DFT results

rev-vdW-DF2 gives HCHO* → CH$_2$* + O* on the Si-terminated Mo$_3$Si(110) surface (remark: not checked against measurements) a reaction energy (each species adsorbed separately) of -0.81 eV. optB88-vdW//r2SCAN+rVV10 gives the reaction MoOCl4 → MoCl4* + O* on clean molybdenum (110) surface (A = 1.12 nm² per cell) (remark: not checked against measurements) a reaction energy (from the separated reactants to the adsorbed products, with the surface annealed) of -7.23 eV. RPBE//rev-vdW-DF2 gives Si2H6 adsorbed on Ru(0001) precovered with 5.9 O per nm² (1.02 nm² cell) (remark: the same calculation in rev-vdW-DF2 missed its lab check on clean surfaces; an adsorbate has partly split; it may split as it lands) an adsorption energy (negative if bound) of -2.53 eV. HSE06-D3(BJ)//r2SCAN+rVV10 with a CCSD(T) cluster correction predicts that the etch step (*Si)(*SiF)2SiF + F(g) → (*SiF)2SiF2 + *Si• (F• breaking the Si-Si back bond) on mono-F-terminated Si(110), one F per top-layer Si (surface area of 1.25 nm² per cell) (remark: not checked against measurements) has a reaction energy (from the separated reactants to the product) of -3.42 eV. transition-state theory on HSE06-D3(BJ)//r2SCAN+rVV10 gives Mo(CO)6 adsorbed on a full inhibitor layer of 2,2,6,6-tetramethyl-3,5-heptanedione (enol) (bound by Hthd + OH* → C11H19O2* + H2O; 1.4 per nm²), less one molecule per cell, on amorphous SiO2 with 4.1 OH per nm² (1.45 nm² cell) (remark: not checked against measurements; one patch of a glass that a learned potential made; the slab has a lower form; with estimated vibrations) a Arrhenius activation energy of molecular desorption (250 °C) of 0.80 eV, a log10 of the rate constant of molecular desorption in s⁻¹ (150 °C) of 6.8, a log10 of the rate constant of molecular desorption in s⁻¹ (250 °C) of 8.7 and a log10 of the rate constant of molecular desorption in s⁻¹ (350 °C) of 9.9. LDA gives polar orthorhombic Hf$_{0.5}$Zr$_{0.5}$O$_2$ (space group 29) with cation-site Ca at 6.25% and compensating O vacancies on 3.12% of the O sublattice ((001)-oriented film at -2% biaxial strain, single Hf$_{15}$Zr$_{15}$Ca$_2$O$_{62}$ special quasirandom structure) (remark: not checked against measurements) a lattice constant a of 5.097 Å, a lattice constant b of 4.902 Å and a lattice constant c of 5.129 Å. HSE06 on r2SCAN geometries gives a Zn atom (bonded to 3 O; to 4 O without the defect; 1.85 Å from the defect) at an O vacancy (charge 0; the missing O was bonded to 1 In and 2 Zn; nearest metals Zn at 1.9 Å, In at 1.9 Å, Zn at 2.3 Å, Ga at 2.8 Å and Ga at 3.0 Å) in am-InGaZnO$_4$ (remark: such values missed their lab check; a learned potential made the glass) a quadrupole coupling C_Q of ⁶⁷Zn of 22.0 MHz. harmonic transition-state theory on optB88-vdW//rev-vdW-DF2 predicts that the reaction Al(CH3)2Cl2* + Ti(CH3)Cl2* → Ti(CH3)2Cl2* + Al(CH3)Cl2* on Al-terminated Al3Ti(110) (remark: the same calculation in rev-vdW-DF2 missed its lab check on barriers; close to its periodic image, so may depend on the cell's size; only an estimate, as no saddle converged) has a log10 of the forward rate constant in s⁻¹ (200 °C, per site at unit coverages) of 3.4, a log10 of the forward rate constant in s⁻¹ (300 °C, per site at unit coverages) of 4.8, a log10 of the forward rate constant in s⁻¹ (400 °C, per site at unit coverages) of 5.7 and a log10 of the backward rate constant in s⁻¹ (300 °C, per site at unit coverages) of 1.7. r2SCAN predicts that the H–S complex (H$_{i}$–S$_{O}$) in monoclinic HfO$_2$ (charge state -1, at the O site coordinated by 3 Hf at 2.04–2.14 Å) has a Bader charge of O (mean over 2 atoms 3.1 Å from the defect's centre, the lower in value of 2 sorts there) of -1.35 e, a Bader charge of O (one atom 3.1 Å from the defect's centre, the higher in value of 2 sorts there) of -1.29 e, a Bader charge of O (one atom 3.2 Å from the defect's centre) of -1.34 e, a Bader charge of O (one atom 3.6 Å from the defect's centre) of -1.29 e, a Bader charge of O (one atom 3.7 Å from the defect's centre) of -1.30 e and a Bader charge of Hf (one atom 3.7 Å from the defect's centre) of 2.63 e. rev-vdW-DF2 predicts that CH$_2$C on Co/Si-terminated CoSi(100) has a shortest bond from adsorbate C to surface Si of 1.81 Å, a shortest bond from adsorbate C to surface Co of 1.96 Å, a C-C bond length within the adsorbate of 1.39 Å and a longest C-H bond length within the adsorbate of 1.10 Å. scalar-relativistic MP2 gives the Mo–Pd pair (neutral atoms, isolated) (lowest state found, E(AB) − E(A) − E(B)) (remark: not checked against measurements) an interaction energy (1 Å apart) of 193.5 eV, an interaction energy (1.1 Å apart) of 118.5 eV, an interaction energy (1.2 Å apart) of 72.83 eV, an interaction energy (1.3 Å apart) of 44.29 eV, an interaction energy (1.4 Å apart) of 26.49 eV and an interaction energy (1.5 Å apart) of 15.43 eV. ωB97M(2)//PBE0-D3(BJ) predicts that the gas-phase reaction Y(OtBu)3 → Y(OH)(OtBu)2 + Me2C=CH2 (remark: not checked against measurements) has a reaction enthalpy at 298 K of 69.1 kJ/mol. optB86b-vdW on r2SCAN geometries predicts that vacancy-mediated Al diffusion in MoN (Pnma, No. 62) (substituting for Mo, with an Mo vacancy partner, cell setting b < c < a, rich conditions bounded by the elemental phases or by spontaneous vacancy formation, other compounds neglected) (remark: the same calculation in r2SCAN missed its lab check; the perfect host can distort, which makes this less sure; a structure wasn't relaxed in its final electronic state; diffusion in real samples may be far faster) has an activation energy of diffusion with equilibrium vacancies (Mo-rich) of 3.62 eV and an activation energy of diffusion with equilibrium vacancies (N-rich) of 2.55 eV. ωB97X-D3(BJ) predicts that gaseous SnCl2(NEtMe)⁺ (singlet, cation of: dichloro(ethylmethylamido)tin) (remark: the ion is at best metastable) has a shortest Sn-Cl distance (center to ligand) of 2.231 Å, a longest Sn-Cl distance (center to ligand) of 2.240 Å, a Sn-N distance of 1.920 Å, a Cl-Sn-Cl angle of 113 degrees, a smallest Cl-Sn-N angle of 115 degrees and a largest Cl-Sn-N angle of 132 degrees. ωB97M-V//ωB97X-D3(BJ) gives gaseous Hf(vinyl)4 (name: tetravinylhafnium) a change in the cation's energy on relaxing from the neutral's geometry (the cation is rearranged) of -4.00 eV. PBEsol on HSE06 geometries predicts that the mean line of the regular Al atoms inside the AlAs in a stack of fully strained AlAs on (001) GaAs (remark: one small model of the interface; the frozen core made Al's shifts 12% off in test molecules) has a standard deviation over atoms of the initial-state Al 2p shift of 0.00 eV. RPBE on rescaled r2SCAN geometries gives a free-standing wire, 0.8 nm across and running along [110], of AlRu (Pm-3m, No. 221) (longitudinal transport at 300 K, one 16-atom Al$_8$Ru$_8$ unit per period) (remark: not checked against measurements) a ballistic conductance (Fermi level shifted by -0.2 eV) of 5.18 G₀, a ballistic conductance (Fermi level shifted by -0.1 eV) of 5.42 G₀, a ballistic conductance (Fermi level shifted by +0.1 eV) of 5.81 G₀ and a ballistic conductance (Fermi level shifted by +0.2 eV) of 6.73 G₀. rev-vdW-DF2//r2SCAN+rVV10 predicts that Si2Cl6 adsorbed on a full inhibitor layer of (dimethylamino)trimethylsilane (bound by SiMe3(NMe2) → SiC5H14N* + ½ H2; 2.0 per nm²) on clean tungsten (110) surface (A = 1.48 nm² per cell) (remark: not checked against measurements; it binds more strongly between the inhibitors) has a molecular adsorption energy (negative if bound) of -0.43 eV. r2SCAN with spin–orbit coupling predicts that Lu2Ni2In (Cmmm) (r2SCAN structure, axes c < a < b) has a ballistic conductance per area (across the (001) plane) of 0.542 ×10¹⁵ S/m², a ballistic conductance per area (across the (100) plane) of 0.623 ×10¹⁵ S/m², a ballistic conductance per area (across the (010) plane) of 0.308 ×10¹⁵ S/m², a ballistic conductance per area (across the (110) plane) of 0.615 ×10¹⁵ S/m², a ballistic conductance per area (across the (101) plane) of 0.675 ×10¹⁵ S/m² and a ballistic conductance per area (across the (011) plane) of 0.547 ×10¹⁵ S/m². r2SCAN predicts that O-deficient orthorhombic Pca2_1 Hf$_{0.75}$Zr$_{0.25}$O$_2$ with uncompensated vacancies on 3.12% of the O sites (cell relaxed to zero stress, single Hf$_{24}$Zr$_8$O$_{62}$ SQS, all units switched together through Pbcm, oxygen penetrating the cation planes) (remark: not checked against measurements) has a switching barrier of 156.2 meV per formula unit, an energy of the reversed state relative to the start, with the dopants left in place of 2.2 meV per formula unit and a spontaneous polarization (half the charge switched along c) of 67.9 μC/cm². PBEsol (partly with r2SCAN force constants) + T-matrix and Boltzmann transport predicts that an Ag substitutional on Al (AgAl) in 2H-AlN (-2 charge state, 1 × 10²⁰ defects per cm³, excluding scattering by free carriers, isotropic average) (remark: the same calculation in r2SCAN missed its lab check on dopants that give free carriers; from a small supercell, whose images affect the defect strongly) has a lattice thermal conductivity at 300 K (with only the defect's mass change) of 136 W/(m K). r2SCAN-D4 on a saddle from the learned potential OrbMol-v2 predicts that the gas-phase ligand exchange SiH(N(CH3)2)3 + Al(CH3)3 → Si(CH3)(N(CH3)2)3 + AlH(CH3)2 (remark: not checked against measurements; DFT didn't confirm this saddle) has a transition-state electronic energy relative to the separated reactants (singlet path) of 39.4 kJ/mol. r2SCAN predicts that an O atom (bonded to 3 Ga; 2.85 Å from the defect) at an O vacancy holding two H (charge 0; as two H on metals; the missing O was bonded to 3 Ga; nearest metals Ga at 1.6 Å, Ga at 1.8 Å, Ga at 2.7 Å, Ga at 2.8 Å and Ga at 3.4 Å) in amorphous Ga2O3 (remark: such values missed their lab check; a learned potential made the glass) has a quadrupole coupling C_Q of ¹⁷O of 6.31 MHz and a field-gradient asymmetry η of 0.45. rev-vdW-DF2 predicts that SiHOCH$_3$(ads) on HfSi(210) (Si-term., b < c < a) has a Si-H bond length within the adsorbate of 1.51 Å.